Computed values

Compound; Space group; System; Functional; Remark; Result
NiCo2S4; I4_1/amd, No. 141; neutral S on the Ni site (S_{Ni}), 28-atom simulation cell; DFT (PBEsol); -; "avg. 1NN radial relaxation around the defect (+ outward, − inward) 0.189 Å; maximum atomic displacement in the host lattice 0.226 Å"
Ag2InAlSe4 (100) surface; I-4, No. 82; slab thickness = 9.0 Å; PBE+D3(BJ); doubtful: it includes the strain energy of another functional's geometry; γ_surf 0.8 J m-2